Compound; Space group; Theory; Result
AsS₅F; #1; DFT-HSE06; calculated band gap Eg 1.9 eV
ReTlKCl₆; #163; r²SCAN+rVV10 shifted to the HSE06 gap; "threshold energy for direct absorption of 1 per micrometer 3.02 eV; calculated offset of the absorption onset above the band gap 0.06 eV; threshold energy for direct absorption of 10 per micrometer 3.17 eV; direct absorption coefficient at 589 nm 0.00 per μm; limiting efficiency of a 0.5-micrometre-thick solar cell based on the direct absorption spectrum 2.9 %"